Relaxed structures from a DFT study of atomic I adsorbed on Co/Si-terminated CoSi(100) precovered with 20.5 Co per nm²

They can include metastable forms and reference structures, such as a clean host or a free molecule. Learned potentials proposed many of the starting structures, and made any amorphous part.

A slab (Co72ISi48, net moment 40.8 μB), relaxed in rev-vdW-DF2 with the first 48 atoms held:
121
Lattice="12.4992 0 0 -3.1248 9.3744 0 0 0 25" pbc="T T F"
Co 0 2.219 6
Co 6.25 2.219 6
Co 3.125 5.344 6
Co 9.374 5.344 6
Co 0 8.469 6
Co 6.25 8.469 6
Si 0.983 0 6.055
Si 7.232 0 6.055
Si 4.107 3.125 6.055
Si 10.357 3.125 6.055
Si 0.983 6.25 6.055
Si 7.232 6.25 6.055
Si 4.687 0.58 6.874
Si 10.937 0.58 6.874
Co 2.468 1.562 6.929
Co 8.718 1.562 6.929
Si 1.562 3.704 6.874
Si 7.812 3.704 6.874
Co -0.657 4.687 6.929
Co 5.593 4.687 6.929
Si -1.562 6.829 6.874
Si 4.687 6.829 6.874
Co 2.468 7.812 6.929
Co 8.718 7.812 6.929
Co 4.687 2.468 8.21
Co 10.937 2.468 8.21
Co 1.562 5.593 8.21
Co 7.812 5.593 8.21
Co -1.562 8.718 8.21
Co 4.687 8.718 8.21
Si 0.58 1.562 8.264
Si 6.829 1.562 8.264
Si 3.704 4.687 8.264
Si 9.954 4.687 8.264
Si 0.58 7.812 8.264
Si 6.829 7.812 8.264
Co 5.344 0 9.139
Co 11.594 0 9.139
Si 3.125 0.983 9.084
Si 9.374 0.983 9.084
Co 2.219 3.125 9.139
Co 8.469 3.125 9.139
Si 0 4.107 9.084
Si 6.25 4.107 9.084
Co -0.906 6.25 9.139
Co 5.344 6.25 9.139
Si 3.125 7.232 9.084
Si 9.374 7.232 9.084
Co 0.004 2.215 10.426
Co 6.252 2.215 10.427
Co 3.127 5.341 10.424
Co 9.378 5.339 10.423
Co 0.003 8.467 10.425
Co 6.256 8.464 10.42
Si 0.991 0 10.476
Si 4.114 3.127 10.477
Si 10.364 3.124 10.474
Si 7.24 6.245 10.472
Si 0.988 6.252 10.475
Si 4.116 9.371 10.464
Si 4.674 0.576 11.299
Si 10.931 0.572 11.295
Co 8.732 1.555 11.344
Si 1.552 3.7 11.299
Si 7.802 3.696 11.302
Co -0.647 4.683 11.345
Si -1.572 6.824 11.296
Si 4.676 6.816 11.297
Co 2.471 7.812 11.348
Co 8.731 7.804 11.344
Co 2.481 1.56 11.351
Co 5.605 4.681 11.353
Co 4.71 2.469 12.618
Co 10.96 2.465 12.611
Co 1.578 5.593 12.609
Co 7.835 5.588 12.607
Co -1.539 8.714 12.612
Co 4.711 8.708 12.589
Si 0.607 1.513 12.709
Si 6.86 1.503 12.685
Si 3.729 4.646 12.712
Si 9.978 4.639 12.706
Si 0.6 7.769 12.727
Si 6.853 7.757 12.693
Co 5.289 0.012 13.51
Co 2.168 3.136 13.509
Co 8.429 3.132 13.513
Co -0.968 6.248 13.5
Co 5.285 6.259 13.515
Co 8.418 9.371 13.497
Si 3.161 1.033 13.573
Si 9.409 1.013 13.553
Si 0.027 4.148 13.566
Si 6.282 4.166 13.591
Si 3.149 7.28 13.553
Si 9.403 7.265 13.564
Co 6.345 2.2 14.741
Co 0.073 2.226 14.811
Co 9.441 5.342 14.823
Co 3.182 5.381 14.807
Co 0.09 8.521 14.843
Co 6.338 8.459 14.799
Co 4.044 3.067 14.995
Co 10.307 3.059 15.009
Co 0.918 6.204 14.993
Co 7.191 6.166 14.989
Co -2.195 9.302 14.993
Co 4.085 9.282 14.955
Co 2.329 1.616 15.63
Co 8.64 1.567 15.615
Co -0.778 4.746 15.634
Co 8.608 7.849 15.638
Co 2.352 7.881 15.625
Co 10.959 0.759 15.702
Co 1.55 3.925 15.694
Co 7.827 3.873 15.747
Co 5.442 4.802 15.676
Co -1.544 7.033 15.696
Co 4.676 7.051 15.716
Co 4.72 0.809 15.763
I 5.751 2.861 17.373

A slab (Co72ISi48, net moment 40.8 μB), relaxed in rev-vdW-DF2 with the first 48 atoms held:
121
Lattice="12.4992 0 0 -3.1248 9.3744 0 0 0 25" pbc="T T F"
Co 0 2.219 6
Co 6.25 2.219 6
Co 3.125 5.344 6
Co 9.374 5.344 6
Co 0 8.469 6
Co 6.25 8.469 6
Si 0.983 0 6.055
Si 7.232 0 6.055
Si 4.107 3.125 6.055
Si 10.357 3.125 6.055
Si 0.983 6.25 6.055
Si 7.232 6.25 6.055
Si 4.687 0.58 6.874
Si 10.937 0.58 6.874
Co 2.468 1.562 6.929
Co 8.718 1.562 6.929
Si 1.562 3.704 6.874
Si 7.812 3.704 6.874
Co -0.657 4.687 6.929
Co 5.593 4.687 6.929
Si -1.562 6.829 6.874
Si 4.687 6.829 6.874
Co 2.468 7.812 6.929
Co 8.718 7.812 6.929
Co 4.687 2.468 8.21
Co 10.937 2.468 8.21
Co 1.562 5.593 8.21
Co 7.812 5.593 8.21
Co -1.562 8.718 8.21
Co 4.687 8.718 8.21
Si 0.58 1.562 8.264
Si 6.829 1.562 8.264
Si 3.704 4.687 8.264
Si 9.954 4.687 8.264
Si 0.58 7.812 8.264
Si 6.829 7.812 8.264
Co 5.344 0 9.139
Co 11.594 0 9.139
Si 3.125 0.983 9.084
Si 9.374 0.983 9.084
Co 2.219 3.125 9.139
Co 8.469 3.125 9.139
Si 0 4.107 9.084
Si 6.25 4.107 9.084
Co -0.906 6.25 9.139
Co 5.344 6.25 9.139
Si 3.125 7.232 9.084
Si 9.374 7.232 9.084
Co 0.007 2.214 10.42
Co 6.253 2.217 10.425
Co 3.129 5.34 10.425
Co 9.376 5.34 10.427
Co 0.004 8.463 10.423
Co 6.252 8.466 10.425
Si 7.238 0.002 10.475
Si 4.116 3.125 10.476
Si 10.366 3.121 10.464
Si 0.99 6.249 10.474
Si 7.239 6.252 10.477
Si -2.135 9.37 10.473
Si 4.677 0.574 11.296
Si 10.926 0.567 11.298
Co 2.482 1.554 11.344
Co 8.721 1.562 11.348
Si 1.556 3.697 11.295
Si 7.799 3.701 11.299
Co -0.642 4.68 11.344
Si -1.573 6.82 11.302
Si 4.677 6.825 11.299
Co 2.478 7.807 11.345
Co 5.606 4.685 11.35
Co 8.73 7.806 11.354
Co 4.712 2.464 12.612
Co 10.961 2.458 12.589
Co 1.586 5.59 12.611
Co 7.835 5.594 12.618
Co -1.539 8.712 12.608
Co 4.703 8.718 12.609
Si 0.604 1.507 12.693
Si 6.85 1.52 12.725
Si 3.732 4.638 12.708
Si 9.985 4.628 12.686
Si 0.604 7.763 12.706
Si 6.854 7.772 12.714
Co 11.536 0.009 13.517
Co 2.169 3.122 13.498
Co 8.414 3.136 13.509
Co -0.945 6.256 13.513
Co 5.293 6.26 13.509
Co 2.158 9.373 13.5
Si 3.154 1.016 13.564
Si 9.398 1.03 13.552
Si 0.036 4.138 13.553
Si 6.287 4.158 13.573
Si 3.152 7.272 13.566
Si 9.406 7.29 13.592
Co 9.471 5.325 14.744
Co 0.09 2.21 14.8
Co 6.34 2.269 14.841
Co 3.198 5.35 14.811
Co 0.07 8.469 14.823
Co 6.308 8.509 14.81
Co 10.335 3.032 14.954
Co 4.057 3.051 14.994
Co 0.933 6.184 15.008
Co 7.17 6.193 14.995
Co -2.182 9.289 14.992
Co 4.043 9.329 14.994
Co 2.358 1.601 15.637
Co 8.604 1.632 15.625
Co -0.731 4.69 15.616
Co 5.453 4.743 15.629
Co 2.348 7.871 15.633
Co 4.705 0.784 15.697
Co 10.928 0.803 15.718
Co 1.587 3.884 15.703
Co -1.542 6.998 15.747
Co 4.677 7.05 15.694
Co 8.565 7.929 15.679
Co 7.841 3.933 15.759
I 8.892 5.99 17.373

A slab (Co72ISi48, net moment 40.4 μB), relaxed in rev-vdW-DF2 with the first 48 atoms held:
121
Lattice="12.4992 0 0 -3.1248 9.3744 0 0 0 25" pbc="T T F"
Co 0 2.219 6
Co 6.25 2.219 6
Co 3.125 5.344 6
Co 9.374 5.344 6
Co 0 8.469 6
Co 6.25 8.469 6
Si 0.983 0 6.055
Si 7.232 0 6.055
Si 4.107 3.125 6.055
Si 10.357 3.125 6.055
Si 0.983 6.25 6.055
Si 7.232 6.25 6.055
Si 4.687 0.58 6.874
Si 10.937 0.58 6.874
Co 2.468 1.562 6.929
Co 8.718 1.562 6.929
Si 1.562 3.704 6.874
Si 7.812 3.704 6.874
Co -0.657 4.687 6.929
Co 5.593 4.687 6.929
Si -1.562 6.829 6.874
Si 4.687 6.829 6.874
Co 2.468 7.812 6.929
Co 8.718 7.812 6.929
Co 4.687 2.468 8.21
Co 10.937 2.468 8.21
Co 1.562 5.593 8.21
Co 7.812 5.593 8.21
Co -1.562 8.718 8.21
Co 4.687 8.718 8.21
Si 0.58 1.562 8.264
Si 6.829 1.562 8.264
Si 3.704 4.687 8.264
Si 9.954 4.687 8.264
Si 0.58 7.812 8.264
Si 6.829 7.812 8.264
Co 5.344 0 9.139
Co 11.594 0 9.139
Si 3.125 0.983 9.084
Si 9.374 0.983 9.084
Co 2.219 3.125 9.139
Co 8.469 3.125 9.139
Si 0 4.107 9.084
Si 6.25 4.107 9.084
Co -0.906 6.25 9.139
Co 5.344 6.25 9.139
Si 3.125 7.232 9.084
Si 9.374 7.232 9.084
Co 0.002 2.215 10.422
Co 6.255 2.213 10.425
Co 3.129 5.341 10.422
Co 9.381 5.339 10.424
Co 0.006 8.465 10.424
Co 6.247 8.463 10.428
Si 0.99 0 10.471
Si 4.115 3.122 10.47
Si 10.363 3.124 10.474
Si 7.24 6.245 10.467
Si 0.993 6.251 10.476
Si 4.112 9.372 10.482
Si 4.678 0.57 11.301
Si 10.923 0.573 11.294
Co 2.476 1.558 11.343
Si 1.55 3.701 11.292
Si 7.804 3.693 11.297
Co -0.645 4.683 11.345
Co 5.605 4.682 11.339
Si -1.569 6.823 11.296
Si 4.671 6.824 11.305
Co 8.731 7.805 11.341
Co 8.726 1.556 11.353
Co 2.487 7.806 11.36
Co 4.706 2.464 12.601
Co 10.953 2.461 12.608
Co 1.594 5.59 12.611
Co 7.842 5.586 12.6
Co -1.541 8.715 12.607
Co 4.705 8.716 12.635
Si 0.6 1.514 12.702
Si 6.855 1.507 12.72
Si 3.732 4.639 12.701
Si 9.983 4.636 12.706
Si 0.612 7.764 12.703
Si 6.854 7.752 12.683
Co 5.284 0.014 13.517
Co 11.543 0 13.492
Co 2.158 3.129 13.492
Co 8.416 3.126 13.512
Si 6.281 4.149 13.542
Co 5.299 6.245 13.498
Co -0.954 6.261 13.509
Si 3.146 1.024 13.563
Si 9.401 1.02 13.582
Si 0.03 4.154 13.557
Si 3.163 7.296 13.637
Si 9.406 7.272 13.556
Co 0.067 2.243 14.805
Co 6.314 2.263 14.806
Co 3.225 5.345 14.805
Co 9.46 5.361 14.809
Co 6.342 8.435 14.768
Co 0.061 8.467 14.797
Co 4.039 3.073 14.978
Co 10.312 3.064 14.996
Co 0.969 6.191 14.987
Co 7.193 6.165 14.99
Co -2.201 9.317 14.996
Co 4.081 9.332 15
Co 2.333 1.626 15.629
Co 5.506 4.693 15.633
Co -0.76 4.755 15.622
Co 8.611 7.852 15.621
Co 4.635 0.84 15.69
Co 10.955 0.764 15.681
Co 8.614 1.647 15.661
Co 1.574 3.914 15.695
Co 7.833 3.912 15.712
Co -1.548 7.035 15.712
Co 4.777 6.955 15.738
Co 2.277 7.927 15.695
I 4.071 8.645 17.545

A slab (Co72ISi48, net moment 40.6 μB), relaxed in rev-vdW-DF2 with the first 48 atoms held:
121
Lattice="12.4992 0 0 -3.1248 9.3744 0 0 0 25" pbc="T T F"
Co 0 2.219 6
Co 6.25 2.219 6
Co 3.125 5.344 6
Co 9.374 5.344 6
Co 0 8.469 6
Co 6.25 8.469 6
Si 0.983 0 6.055
Si 7.232 0 6.055
Si 4.107 3.125 6.055
Si 10.357 3.125 6.055
Si 0.983 6.25 6.055
Si 7.232 6.25 6.055
Si 4.687 0.58 6.874
Si 10.937 0.58 6.874
Co 2.468 1.562 6.929
Co 8.718 1.562 6.929
Si 1.562 3.704 6.874
Si 7.812 3.704 6.874
Co -0.657 4.687 6.929
Co 5.593 4.687 6.929
Si -1.562 6.829 6.874
Si 4.687 6.829 6.874
Co 2.468 7.812 6.929
Co 8.718 7.812 6.929
Co 4.687 2.468 8.21
Co 10.937 2.468 8.21
Co 1.562 5.593 8.21
Co 7.812 5.593 8.21
Co -1.562 8.718 8.21
Co 4.687 8.718 8.21
Si 0.58 1.562 8.264
Si 6.829 1.562 8.264
Si 3.704 4.687 8.264
Si 9.954 4.687 8.264
Si 0.58 7.812 8.264
Si 6.829 7.812 8.264
Co 5.344 0 9.139
Co 11.594 0 9.139
Si 3.125 0.983 9.084
Si 9.374 0.983 9.084
Co 2.219 3.125 9.139
Co 8.469 3.125 9.139
Si 0 4.107 9.084
Si 6.25 4.107 9.084
Co -0.906 6.25 9.139
Co 5.344 6.25 9.139
Si 3.125 7.232 9.084
Si 9.374 7.232 9.084
Co 0.005 2.217 10.424
Co 6.255 2.214 10.422
Co 3.125 5.339 10.427
Co 9.378 5.34 10.424
Co 0.004 8.465 10.425
Co 6.252 8.465 10.423
Si 0.989 0.001 10.474
Si 4.115 3.121 10.467
Si 10.367 3.125 10.474
Si 0.989 6.25 10.478
Si 7.239 6.25 10.473
Si 4.114 9.371 10.474
Si 4.678 0.567 11.3
Si 10.927 0.575 11.295
Co 2.476 1.56 11.349
Co 8.73 1.556 11.343
Si 1.55 3.698 11.302
Si 7.805 3.697 11.294
Co 5.605 4.68 11.343
Si -1.574 6.823 11.297
Si 4.675 6.822 11.299
Co 8.726 7.808 11.343
Co -0.64 4.682 11.351
Co 2.48 7.805 11.353
Co 4.714 2.46 12.596
Co 10.964 2.466 12.609
Co 1.586 5.59 12.621
Co 7.834 5.591 12.607
Co -1.542 8.717 12.607
Co 4.705 8.712 12.61
Si 0.606 1.518 12.721
Si 6.855 1.509 12.698
Si 3.734 4.629 12.691
Si 9.982 4.638 12.702
Si 0.606 7.76 12.718
Si 6.852 7.767 12.706
Co 11.535 0.005 13.5
Co 2.171 3.133 13.515
Co 8.417 3.128 13.498
Co -0.972 6.259 13.501
Co 5.303 6.252 13.5
Co 2.168 9.373 13.513
Si 3.157 1.028 13.556
Si 9.404 1.025 13.558
Si 6.285 4.141 13.55
Si 0.039 4.162 13.586
Si 3.152 7.28 13.592
Si 9.396 7.274 13.562
Co 6.338 2.223 14.804
Co 0.094 2.259 14.831
Co 3.228 5.322 14.759
Co 9.449 5.348 14.807
Co 0.075 8.506 14.81
Co 6.319 8.492 14.814
Co 4.085 3.034 14.981
Co 10.315 3.062 14.988
Co 0.919 6.2 14.976
Co 7.192 6.188 14.998
Co -2.194 9.323 14.985
Co 4.052 9.308 15.003
Co 2.359 1.622 15.63
Co 8.614 1.609 15.632
Co -0.791 4.739 15.647
Co 5.503 4.721 15.608
Co 8.59 7.885 15.63
Co 4.701 0.78 15.71
Co 10.957 0.793 15.7
Co 7.835 3.897 15.703
Co 4.727 7.011 15.701
Co -1.592 7.06 15.684
Co 2.375 7.871 15.702
Co 1.619 3.893 15.771
I 1.813 5.961 17.455

A slab (Co72ISi48, net moment 40.6 μB), relaxed in rev-vdW-DF2 with the first 48 atoms held:
121
Lattice="12.4992 0 0 -3.1248 9.3744 0 0 0 25" pbc="T T F"
Co 0 2.219 6
Co 6.25 2.219 6
Co 3.125 5.344 6
Co 9.374 5.344 6
Co 0 8.469 6
Co 6.25 8.469 6
Si 0.983 0 6.055
Si 7.232 0 6.055
Si 4.107 3.125 6.055
Si 10.357 3.125 6.055
Si 0.983 6.25 6.055
Si 7.232 6.25 6.055
Si 4.687 0.58 6.874
Si 10.937 0.58 6.874
Co 2.468 1.562 6.929
Co 8.718 1.562 6.929
Si 1.562 3.704 6.874
Si 7.812 3.704 6.874
Co -0.657 4.687 6.929
Co 5.593 4.687 6.929
Si -1.562 6.829 6.874
Si 4.687 6.829 6.874
Co 2.468 7.812 6.929
Co 8.718 7.812 6.929
Co 4.687 2.468 8.21
Co 10.937 2.468 8.21
Co 1.562 5.593 8.21
Co 7.812 5.593 8.21
Co -1.562 8.718 8.21
Co 4.687 8.718 8.21
Si 0.58 1.562 8.264
Si 6.829 1.562 8.264
Si 3.704 4.687 8.264
Si 9.954 4.687 8.264
Si 0.58 7.812 8.264
Si 6.829 7.812 8.264
Co 5.344 0 9.139
Co 11.594 0 9.139
Si 3.125 0.983 9.084
Si 9.374 0.983 9.084
Co 2.219 3.125 9.139
Co 8.469 3.125 9.139
Si 0 4.107 9.084
Si 6.25 4.107 9.084
Co -0.906 6.25 9.139
Co 5.344 6.25 9.139
Si 3.125 7.232 9.084
Si 9.374 7.232 9.084
Co 0.002 2.216 10.423
Co 6.255 2.214 10.421
Co 3.127 5.341 10.425
Co 9.38 5.341 10.425
Co 0.004 8.464 10.423
Co 6.25 8.463 10.426
Si 4.115 3.123 10.468
Si 10.364 3.125 10.474
Si 7.239 6.248 10.472
Si 0.992 6.252 10.478
Si -2.135 9.373 10.472
Si 4.112 9.369 10.477
Si 4.677 0.569 11.298
Si 10.924 0.574 11.294
Co 2.475 1.558 11.343
Co 8.727 1.555 11.347
Si 1.551 3.701 11.294
Si 7.803 3.696 11.296
Co -0.644 4.685 11.348
Co 5.608 4.682 11.34
Si -1.571 6.824 11.298
Si 4.672 6.822 11.306
Co 8.728 7.807 11.345
Co 2.484 7.803 11.36
Co 4.704 2.465 12.596
Co 10.956 2.463 12.609
Co 1.592 5.591 12.617
Co 7.839 5.587 12.606
Co -1.544 8.714 12.607
Co 4.704 8.714 12.62
Si 0.601 1.512 12.704
Si 6.847 1.51 12.701
Si 3.737 4.641 12.691
Si 9.983 4.639 12.707
Si 0.609 7.767 12.707
Si 6.852 7.758 12.701
Co 5.28 0.007 13.505
Co 2.165 3.13 13.495
Co 8.416 3.128 13.504
Co -0.954 6.263 13.513
Co 5.302 6.255 13.503
Co 8.406 9.373 13.498
Si 3.149 1.022 13.56
Si 9.401 1.016 13.561
Si 6.277 4.148 13.557
Si 0.032 4.153 13.561
Si 3.158 7.293 13.642
Si 9.403 7.272 13.562
Co 0.07 2.236 14.806
Co 6.329 2.223 14.805
Co 3.226 5.318 14.778
Co 9.452 5.354 14.808
Co 0.061 8.476 14.808
Co 6.301 8.459 14.808
Co 4.056 3.048 14.979
Co 10.312 3.063 14.996
Co 0.974 6.197 14.989
Co 7.182 6.17 15.001
Co -2.204 9.313 14.99
Co 4.054 9.297 14.988
Co 2.341 1.616 15.631
Co 8.609 1.611 15.619
Co 5.511 4.68 15.643
Co -0.765 4.763 15.617
Co 8.592 7.86 15.626
Co 4.662 0.807 15.7
Co 10.944 0.772 15.69
Co 1.574 3.908 15.688
Co 7.835 3.892 15.712
Co -1.564 7.039 15.709
Co 2.302 7.925 15.747
Co 4.74 6.949 15.768
I 3.413 7.211 17.912
